Simulation summary

[SOGGA11-X] HgMnCl2 (C2/m), under biaxial strain of +2.4% in the (010) plane, other dimensions fixed: largest local spin magnetic moment μ_spin = 4.580 μ_B
[DFT-r2SCAN] BaSb2B2O7 (R32): harmonic average of the effective mass of holes over crystal directions = 1.144 m_0, isotropic shear modulus μ (Hill approximation) = 36.17 GPa, polycrystalline Young's modulus (Hill) = 94.68 GPa, stiffness matrix element C11 = 183.8 GPa, stiffness matrix element C12 = 70.22 GPa
[DFT-PBEsol] TiCdBr6 (R-3): E_form = -1.15 eV per atom
[r²SCAN+rVV10+SOC] MgCd3Te4 (I-42m): E_form = -0.63 eV per atom
[PET-MAD-S 1.6 (machine-learned potential)] Al3AuRh2Zr3 (P-62m): minimum optical phonon frequency ω_min at the Γ point (imaginary modes negative) = 96.03 cm⁻¹
[PBEsol0] SnCaSr (F-43m) (remark: without LO-TO splitting): top zone-centre optical mode = 154 cm⁻¹
[HSE06+BSE] NaAsTi2O6 (C2/m): binding energy of the lowest zero-momentum exciton = 0.458 eV, optical gap (lowest bright exciton) = 2.796 eV, index of refraction at 589 nm (excitons included) = 2.534
[DFT-PBEsol] Sr2CaSbBr3 (P4/mmm): average ε_∞ = 5.095, static refractive index n(0) averaged over directions = 2.257
[DFT-r2SCAN] WRu5Al4 (P4/mmm): density of electronic states g(E) within roughly 0.2 eV on either side of the Fermi level = 0.668 states/eV per atom
[DFT-r2SCAN] CuNiTe (F-43m), under 20 GPa: density of electronic states g(E) within roughly 0.2 eV on either side of the Fermi level = 0.408 states/eV per atom, avg. Fermi velocity v_F = 7.393 10⁵ m/s
[DFT-PBEsol] TiSi3C4 (P-4m2), under 8 GPa: average volume per atom = 10.6 A^3/atom
[optB88-vdW] VMoTe4 (P-6m2), under uniaxial strain of -4.5% in the [1-100] direction, other dimensions fixed: net magnetic moment μ = 0.16 Bohr magnetons per atom
[DFT-PBEsol] B11 AgTi (P4/nmm), shear strain of +1.2% between the [100] and [001] directions: minimum optical phonon frequency ω_min at the Γ point (imaginary modes negative) = 97.19 cm⁻¹
[DFT-HSE06] AlGaInP3 (P3m1), (0001) plane strained biaxially by +1%: calculated lowest direct band-gap energy E_dir = 1.902 eV
[PET-OMAD-S (machine-learned potential)] Ga5NP3As (Imm2): average volume per atom = 18.5 A^3/atom
[DD-RSH-CAM+SOC] Al2Ga3P2As3 (R3m): calculated lowest direct band-gap energy E_dir = 2.065 eV
[PET-MAD-S 1.6 (machine-learned potential)] ScYN2 (R3m): average volume per atom = 13.0 A^3/atom
[DFT-PBEsol] CaBa3Se4 (P4/mmm), uniaxial strain ε = -4.5% along [110]: static dielectric constant = 21.7
[LDA+U] Zn2BeMgTe4 (R3m): average volume per atom = 26.6 A^3/atom
[HSEsol] Ga3Nb (I4/mmm), uniaxial strain ε = -0.8% along [001]: calculated band gap = 0.00 eV
[AM05] La4Ba3Se9 (R3): calculated lowest direct band-gap energy E_dir = 2.066 eV
[PET-OMAD-S (machine-learned potential)] Ge2ZnS2Te (P3m1): average volume per atom = 20.9 A^3/atom
[rVV10] NbMo3Se8 (P-6m2) (remark: without LO-TO splitting): top zone-centre optical mode = 323 cm⁻¹
[PET-MAD-S 1.6 (machine-learned potential)] Ir2Ta2La (I4/mmm): compression modulus = 98 GPa